We ran PBEsol on Be2Si2AsP3 (C2) (remark: doubtful) and found that its ε(0) is 11.1.
When beryllium telluride (P4$_{2}$/mnm, #136) is calculated with r²SCAN+D3(BJ), the ε(0) is 7.8.
When BeTe$_{4}$Zn$_{3}$ (P$\bar{4}$3m, #215) (+1.5% biaxial strain in the (001) plane) is calculated with r2SCAN, the ε(0) is 10.2.
We ran PBEsol on BaCu2O2 (I41/amd) (+4.5% shear strain between [001] and [100]) (remark: doubtful) and found that its ε(0) is 16.3.
When AgCd$_{2}$InS$_{4}$ (I$\bar{4}$2m, #121) (-4.5% biaxial strain in the (001) plane) is calculated with r²SCAN+D3(BJ)-ATM (remark: doubtful), the ε(0) is 9.2.
When Na$_{2}$S$_{4}$SnSr (I$\bar{4}$2m, #121) is calculated with r2SCAN, the ε(0) is 15.8.
When AlGa$_{3}$Mg$_{2}$O$_{8}$ (R$\bar{3}$m, #166) is calculated with PBEsol, the ε(0) is 9.8.
We ran PBEsol on Br$_{4}$I$_{2}$Rb$_{2}$S (C2/m, #12) (remark: doubtful) and found that its ε(0) is 11.9.